Calculated properties

crystal	symmetry	functional	formation energy [eV/atom]	experimental value
wurtzite indium antimonide	P6_3mc	r2SCAN+rVV10	-0.2	InSb (F-43m): formation enthalpy = -7.44 kcal/mol (298 K)
InGa14Sn	Amm2	r2SCAN	0.1	-
TiWIr6	P4/mmm	r2SCAN	-0.6	-
Ga3PdMg3	C2/m	r2SCAN	-0.3	-
Nb3AsN	Cmcm	r2SCAN	-0.9	-
MgMnV4O12	C2	r2SCAN+U	-2.4	-
C28H20N6	P-1	r2SCAN+rVV10	0.1	-
MgCaSr3	C2/m	r2SCAN	0.0	-
PtCu2Au	Cmmm	r2SCAN	-0.1	-
Ga3Cu12Si	P4/mmm	r2SCAN	-0.1	-
Ga2Rh4FeSc	P4/mmm	r2SCAN	-0.8	-
TlK4Cl5	Immm	r2SCAN+rVV10	-2.1	-
Mg2MnWO6	R3	r2SCAN+U	-2.6	-
BiCa4AsBr2	P2/m	r2SCAN+rVV10	-1.6	-
SnTiTe2	R-3m	r2SCAN+rVV10	-0.5	-
InZn2Pd5	Pbam	r2SCAN	-0.5	-
Ge14Si15P3	P1	r2SCAN	0.1	-
PuScBaO6	P-31c	r2SCAN+U	-3.0	-
UEuBr6	C2/c	r2SCAN+rVV10	-1.9	-
SrGe2	P63mc	r2SCAN	-0.6	-
HgAs2Cl6	C2/c	r2SCAN+rVV10	-0.7	-
La5Ge2Bi	I4/mcm	r2SCAN	-0.9	-
Cr4AlPdS8	I-4m2	r2SCAN	-1.0	-
EuGa2Br8	C2/m	r2SCAN+rVV10	-1.3	-
Li2B24C	P-4n2	r2SCAN	-0.1	-
KLi2VCl6	R-3	r2SCAN+U+rVV10	-1.9	-
alpha″-Fe8N	-	r2SCAN	-0.1	Fe8N (phase not stated): formation enthalpy = -0.012997 eV/atom (298 K)
formic acid (CH2O2)	-	r2SCAN+rVV10	-0.9	-
InCuTl2F6	Fm-3m	r2SCAN	-2.1	-
GaZn3Mg4Ba2	P-4m2	r2SCAN	-0.1	-
WRb2Br6	C2/m	r2SCAN+U+rVV10	-1.3	WRb2Br6 (Fm-3m): formation enthalpy = -1106 kJ/mol (single crystal, 298 K)
Ir4ZrCa2Ge3	P-4m2	r2SCAN	-0.8	-